Simulation summary

r2SCAN gives TaP2O8 (Pnma) a formation energy per atom of -2.4 eV atom⁻¹.
r2SCAN predicts that BaB2C2 (I4/mcm) has an average volume per atom of 13 Å³/atom.
r2SCAN+rVV10 predicts that C4H5CuN2S3 (P21/c) has a mean Bader effective charge QB of Cu of 0.63 e, a mean Bader effective charge QB of C of 0.24 e, a mean Bader effective charge QB of N of -1.35 e, a mean Bader effective charge QB of H of 0.15 e and a mean Bader effective charge QB of S of 0.10 e.
r2SCAN+rVV10 predicts that C12H20N2O2 (P-1) has a 2p-projected electron count per C site in the occupied bands of 2.8, an occupied C 2p band centre relative to the VBM of -5.34 eV, a 1s-projected electron count per H site in the occupied bands of 0.7, an occupied H 1s band centre relative to the VBM of -5.54 eV, a 2p-projected electron count per O site in the occupied bands of 4.6 and an occupied O 2p band centre relative to the VBM of -4.02 eV.
r2SCAN predicts that AlYSr (Cmcm) has a CIE L* of 77, a colour parameter a* of -2, a color parameter b* of 5 and a C* of 5.
r2SCAN predicts that BaMg7Zn5 (Imm2) has a real dielectric function ε1(633 nm) of -26 and an imaginary dielectric function ε2(633 nm) of 23.
r2SCAN predicts that MoZr6Te2 (P-62m) has an average spin moment per Mo atom including induced moments of 1.06 μ_B.
r2SCAN+rVV10 predicts that RhLa5Te4 (I4/mmm) has a Drude plasma frequency of 2.81 eV, a root-mean-square Fermi velocity of 4.18 ×10⁵ m/s, an electrical resistivity times electron MFP of 28.7 ×10⁻¹⁶ Ω m², a ħω_p,min of 1.19 eV, a highest plasma frequency ωp in any direction of 3.33 eV and a product of resistivity and electron mean free path along the most favourable axis of 21.5 ×10⁻¹⁶ Ω m².